Calculated properties

diffusion of the Ni vacancy along the coincidence interface of Pnma NiSi(010) with Ta-terminated WC-type TaN(0001), 5:19 heterointerface supercell, azimuthal angle 7.4°, misfit strain of 3.5% and -3% accommodated in TaN by PBEsol (remark: the same calculation in r2SCAN missed its lab check; an idealized interface) -> segregation energy relative to the same defect in bulk NiSi (negative = favourable) -1.03 eV